DFT results

tetragonal Ag5SnSb (space group P4/mmm) | DFT (PBEsol) | volume: 20.1 Å³ per atom
trigonal TaPdTe3S (space group P3m1) | rVV10 | frequency of the lowest Γ-point optical mode (negative values denote imaginary frequencies): 24.22 cm⁻¹
hexagonal TaMoCo6 (space group P-6m2), using the TaMoRh6 cell parameters | AM05 (remark: doubtful) | density of states N(E) averaged over approximately EF ± 0.2 eV: 1.158 states/eV per atom | spin polarization ratio near the Fermi energy: -43.67 % | highest spin moment of any atom: 0.821 Bohr magnetons
L12 Pt3Ga | sX-LDA | density of states N(E) averaged over approximately EF ± 0.2 eV: 0.520 states/eV per atom